Calculated properties

According to GGA-PBEsol, monoclinic Cd2Zn2Se3Te in Cm has a computed band gap of 0.29 eV.
At the PBE+D3(BJ) level, a 2D sheet of ε-gallium selenide (1 layer thick) shows an energy of formation of -0.51 eV per atom.
According to PET-OMAD-S (machine-learned potential), the neutral tungsten vacancy (V_W) in tetragonal W2Ge3 in I4/mmm (25-atom cell, Ge-rich growth conditions) has a defect formation energy of 1.53 eV.
At the r2SCAN0 level, Cd4SSeTe2 in R3m shows a computed widest gap near the Fermi level of 1.792 eV and a computed gap between filled and empty levels of 1.792 eV.
At the DFT-LDA level, the neutral sulfur vacancy (V_S) (site 3 of 3) in trigonal LiTi3S6 in P-3m1 (40-atom supercell, referenced to the pure elements) (remark: doubtful: it includes the strain energy of another functional's geometry) shows a defect formation energy of 3.71 eV.
At the GGA-PBE level, anticotunnite sodium sulphide (010) (slab thickness = 6.5 Å) shows a computed smallest direct gap of 1.806 eV.
According to GGA-PBE, monoclinic CdZn5TeS2Se3 in Cm has a mean electron mass of 0.12 electron masses.
At the MACE-MPA-0 (machine-learned potential) level, the (010) surface of Pt2GeSi in P21/m (7.4 Å film) shows a surface energy of 1.21 J/m².
According to MACE-MPA-0 (machine-learned potential), FePtPd2Ni2 in C2 has a volume of 13.7 Å³ per atom.
At the RPBE level, neutral interstitial nitrogen (N_i) in tetragonal GeSi5N8 in I-4 (28-site supercell) shows a net spin moment of the cell of 1 μB and a largest spin moment on one atom of 0.352 μB.
According to HSE03, trigonal InGaAs2 (11-20) in P3m1 (slab thickness = 8.4 Å) has an ionization potential of 5.40 eV.
According to r2SCAN+D3(BJ)-ATM, FeSi-type ruthenium monosilicide (001) (slab thickness = 16.6 Å) has a surface energy of 2.55 J/m².
According to HSE06 hybrid DFT, the (001) surface of CuTaS3 in Pnma (5.8 Å film) has an ionization potential of 6.09 eV.
At the r2SCAN+SOC level, a (100) thin film of IrO2 (iridium oxide) (~9 Å thick) shows a work function of 6.13 eV.
According to PBE+D3, a neutral H interstitial in InGaN2 in P3m1 (under -1% of biaxial strain in the (0001) plane (on the ordered crystal's own axes), 36-atom cell, from the pure elements) (remark: doubtful: it includes the strain energy of another functional's geometry) has a defect formation energy of 1.07 eV.
At the GGA-PBEsol level, orthorhombic PdPtGeSi in Pmn21 shows a density of 10.84 g/cm³, a mean distance to the nearest neighbour of 2.450 Å, a lattice constant a of 3.570 Å, a lattice constant b of 5.700 Å, a lattice constant c of 6.058 Å and a mean distance from Pd to its 10 nearest neighbours of 2.698 Å.